formula; space group; theory; remark; result; experiment
MnGeO3; #61; revPBE+D3; D3 may have made this false; local spin moment on Mn 4.05 Bohr magnetons; ordered moment 4.27 μB (orthopyroxene (enstatite type), for Mn, 4.2 K, first Mn sublattice, neutron diffraction)
NaCl-type SrTe; -; BLYP; -; heat of formation -1.87 eV/atom; -